Simulation summary

compound; space group; case; method; remark; result; measured
monazite-type calcium selenate; -; neutral Ca-site vacancy, calculated in a cell of 24 atoms; DFT-PBEsol; -; "mean outward shift of the defect site's first shell of neighbours 0.178 Å; largest shift of a host atom 0.584 Å"; -
CoNi2Al4; R-3m; -; r2SCAN+rVV10; -; calculated band gap 0.00 eV; -
WMoS3Se; C2/m; ultrathin sheet, number of layers: 1; r2SCAN+D3(BJ); -; cleavage energy 0.45 J/m²; -
W5S7Se3; -; sheet; DFT (r2SCAN); doubtful; electron affinity 3.80 eV; -
Sr6V4AsO15; R3m; -; r2SCAN-L; -; largest spin moment on one atom 0.340 μB; -
Sc2MoO6(001) surface; P4_2/mnm; d_slab = 18.5 Å; r2SCAN+D3(BJ)-ATM; -; electron affinity 2.54 eV; -
wurtzite lithium bromide(10-10) surface; P6_3mc; d_slab = 10.7 Å; DFT-PBEsol; -; ionization energy 7.09 eV; -
NaRuF6; C2; -; DFT-PBEsol; -; largest spin moment on one atom 2.087 μB; -
ZrAlNb2C3; Cm; -; PET-OMAD-S (machine-learned potential); -; "transverse speed of sound in a polycrystal 4.019 km/s; elastic Debye temperature 570.8 K"; -
Ta3Fe7CoSn; R3m; -; PET-OMat-S (machine-learned potential); -; volume 13.4 Å³ per atom; -
IrCo2(11-20) surface; P-6m2; d_slab = 7.8 Å; hybrid DFT (HSE06); not the ground state; work function 4.31 eV; -
ordered Hg0.5Zn0.5Se(110) surface; I-42d; d_slab = 4.2 Å; MACE-MPA-0 (machine-learned potential); -; surface energy 0.16 J/m²; -
Ni3Sb; Pm-3n; Pb atom occupying a Sb lattice site, on 1 of 8 sublattice sites; DFT (r2SCAN); -; "lattice constant a 4.692 Å; mean distance from the doped site to its 12 nearest neighbours 2.699 Å; change in volume per atom 0.914 %"; -
ScNb2Si2; P4/mbm; (100) surface, 6.9 Å film; DFT-PBEsol; -; density of states within about 0.2 eV of the Fermi level 0.979 states/eV per atom; -
Ge2As2Te5; P-3m1; Sn atom occupying a Ge lattice site, dopant: Sn, 25%; LDA (VWN); -; "calculated widest gap near the Fermi level 0.247 eV; calculated gap between filled and empty levels 0.247 eV"; -
CsNa2F3; Immm; -; SevenNet-l3i5 (machine-learned potential); -; volume 18.3 Å³ per atom; -
ScAg2Zn; P4mm; -; PET-OMAD-S (machine-learned potential); -; volume 17.2 Å³ per atom; -
MgY2Pd3Al4; P-4m2; Cu atom occupying a Pd lattice site (8-fold site), on 1 of 12 sublattice sites; hybrid DFT (HSE06); -; substitution energy 1.65 eV; -
Sc2As2STe5; -; ultrathin sheet; revTPSS; doubtful; ionization energy 4.84 eV; -
Ti2Si5C7; R3m; N substituting for C (site 6 of 7), 14.3% N; PBE0; doubtful: the moment doesn't fit the electron count, so bands are partly filled on this k-mesh; "calculated widest gap near the Fermi level 0.463 eV; calculated gap between filled and empty levels 0.000 eV; net spin moment of the cell 0.625 μB; largest spin moment on one atom 0.558 μB"; -
infinite-layer SrCuO2; P4/mmm; Re substituting for Sr, 1 in 8; hybrid DFT (HSE06); doubtful; net spin moment of the cell 3.762 μB; -
Cs3Ag2Cl3I2; I4/mmm; -; DFT-PBEsol; -; formation energy -1.28 eV per atom; -
Ca2TiNi3As4; C222; Si atom occupying an As lattice site (site 3 of 3), on 1 of 12 sublattice sites; TASK; doubtful: the average over energy may be far from the value at the Fermi level itself, and can even change the other way; density of states within about 0.4 eV of the Fermi level 0.410 states/eV per atom; -
Sr4Ni4Sn2SiGe5; Cm; -; SevenNet-0 (machine-learned potential); -; formation energy -0.53 eV per atom; -
CaY2AlO; P4/mmm; neutral Y-on-Al antisite, 30-atom simulation cell, with respect to the elemental phases; optPBE-vdW; doubtful: it includes the strain energy of another functional's geometry; formation energy 3.35 eV; -
beta-gallium(III) selenide; Cc; Co atom occupying a Ga lattice site (site 2 of 2), on 1 of 12 sublattice sites; DFT (r2SCAN); -; "calculated widest gap near the Fermi level 1.004 eV; calculated gap between filled and empty levels 0.071 eV"; undoped Ga2Se3 (β, Cc): band gap 1.96 eV (300 K, indirect, electroabsorption)
Mg6MnO8; Fm-3m; neutral O-site vacancy (6-fold site), calculated in a cell of 30 atoms; hybrid DFT (HSE06); -; "mean outward shift of the defect site's first shell of neighbours 0.010 Å; largest shift of a host atom 0.013 Å"; -
TiNb5Ni6; Immm; -; BEEF-vdW; doubtful: it includes the strain energy of another functional's geometry; formation energy -0.18 eV per atom; -
Mg3Au2Zn4; C2/m; Li atom occupying a Zn lattice site (next to 2 Au, 6 Mg and 2 Zn), on 1 of 16 sublattice sites; DFT (r2SCAN); -; "lattice constant a 12.82 Å; lattice constant b 4.293 Å; lattice constant c 6.088 Å; mean distance from the doped site to its 10 nearest neighbours 2.894 Å; change in volume per atom -0.206 %"; -
NbW2S3Te3; Cm; N substituting for S (site 2 of 3), 1 in 9; optB88-vdW; doubtful: it includes the strain energy of another functional's geometry; substitution energy 1.22 eV; -
Hg2Zn2S3Se; Pm; neutral Zn vacancy (next to 3 S and 1 Se), 32-atom cell, from the pure elements; MACE-MPA-0+D3(BJ) (machine-learned potential); -; formation energy 2.69 eV; -
CaAg4P2; P42/mnm; -; MS-B86bl; -; calculated band gap 0.00 eV; -